amorphous Sb55Ge7Se38 | r2SCAN with HSE06's shift (remark: a learned potential made the glass) | refractive index at 1550 nm 4.557
glassy In$_{19}$Ge$_{24}$Te$_{51}$S$_{6}$ (at.%) | r2SCAN with HSE06's shift (remark: a learned potential made the glass) | refractive index at 1550 nm 4.142
glassy Sn$_{14}$As$_{5}$Te$_{9}$Se$_{72}$ (at.%) | r2SCAN with HSE06's shift (remark: a learned potential made the glass) | refractive index at 1550 nm 2.910
glassy Ge$_{27}$Sb$_{40}$Te$_{33}$ (at.%) | r2SCAN with HSE06's shift (remark: a learned potential made the glass) | refractive index at 1550 nm 5.516
glassy Ge$_{28}$Sb$_{34}$Se$_{38}$ (at.%) | r2SCAN with HSE06's shift (remark: a learned potential made the glass) | refractive index at 1550 nm 4.463
glassy Ge$_{30}$Si$_{34}$S$_{36}$ (at.%) | r2SCAN with HSE06's shift (remark: a learned potential made the glass) | refractive index at 1550 nm 3.078
amorphous As28Sb10Te38Se24 | r2SCAN with HSE06's shift (remark: a learned potential made the glass) | refractive index at 1550 nm 3.733
glassy Ge$_{36}$As$_{15}$Se$_{44}$S$_{5}$ (at.%) | r2SCAN with HSE06's shift (remark: a learned potential made the glass) | refractive index at 1550 nm 3.133